First-principles data

Within hybrid DFT (HSE06), the O-site F dopant in amorphous InGaZnO (In/Ga/Zn = 2/1/1) (O site, d(In–O) = 2.02, 2.06, 2.12 Å in the defect-free cell) (remark: a learned potential made the glass; not checked against measurements; one site in one model) is found to have a Fermi level, counted upwards from the conduction band minimum, at which the ion takes two electrons and parts into a neutral O vacancy and a distant ion (charge +1) of 0.56 eV. F on O's site in amorphous InGaZnO4 (at an O site originally bonded to In at 2.05 Å, In at 2.06 Å, In at 2.12 Å) was studied in hybrid DFT (HSE06) (remark: a learned potential made the glass; not checked against measurements; one site in one model), where its Fermi level, counted upwards from the conduction band minimum, at which the ion takes two electrons and parts into a neutral O vacancy and a distant ion (charge +1) equals 0.40 eV. Within hybrid DFT (HSE06), F on O's site in amorphous In-Zn oxide (In:Zn = 5:1) (at an O site originally bonded to Zn at 1.86 Å, Zn at 1.98 Å, In at 2.04 Å) (remark: a learned potential made the glass; not checked against measurements; one site in one model) is found to have a Fermi level, counted upwards from the conduction band minimum, at which the ion takes two electrons and parts into a neutral O vacancy and a distant ion (charge +1) of 0.41 eV. substitutional F on the O site in amorphous Ga-Zn-O (Ga:Zn = 1:5) (original O-site coordination: 1 Ga + 3 Zn at 1.82, 1.96, 2.02 and 2.38 Å, respectively) was studied in HISS (remark: a learned potential made the glass; not checked against measurements; one site in one model), where its Fermi level, counted upwards from the conduction band minimum, at which the ion takes two electrons and parts into a neutral O vacancy and a distant ion (charge +1) equals -0.24 eV. substitutional F on the O site in amorphous Ga-Zn-O (Ga:Zn = 1:2) (at an O position whose bonds measured 1.86 and 1.87 Å to Ga and 2.00 Å to Zn before the defect was introduced) was studied in DFT (r2SCAN) (remark: a learned potential made the glass; not checked against measurements; one site in one model), where its Fermi level, counted upwards from the conduction band minimum, at which the ion takes two electrons and parts into a neutral O vacancy and a distant ion (charge +1) equals 0.41 eV. the O-site F dopant in amorphous InGaZnO (In/Ga/Zn = 10/1/1) (O site, original bond lengths 1.84 Å (Ga), 2.04 Å (In), 2.14 Å (In)) was studied in DD-PBE0 (remark: a learned potential made the glass; not checked against measurements; one site in one model), where its Fermi level, counted upwards from the conduction band minimum, at which the ion takes two electrons and parts into a neutral O vacancy and a distant ion (charge +1) equals 0.13 eV. F on O's site in amorphous In-Ga-Zn oxide (In:Ga:Zn = 3:1:1) (at an O site originally bonded to In at 2.12 Å, In at 2.24 Å, In at 2.34 Å, In at 2.37 Å) was studied in DD-PBE0 (remark: a learned potential made the glass; not checked against measurements; one site in one model; includes a lasting rearrangement of the glass), where its Fermi level, counted upwards from the conduction band minimum, at which the ion takes two electrons and parts into a neutral O vacancy and a distant ion (charge +1) equals 0.57 eV. Within HISS, the O-site F dopant in amorphous InGaZnO (In/Ga/Zn = 1/3/6) (O site, original bond lengths 1.79 Å (Ga), 1.90 Å (Zn), 2.00 Å (Zn)) (remark: a learned potential made the glass; not checked against measurements; one site in one model; may include the glass's own relaxation; a lower form of another sort isn't counted) is found to have a Fermi level, counted upwards from the conduction band minimum, at which the ion takes two electrons and parts into a neutral O vacancy and a distant ion (charge +1) of -0.22 eV.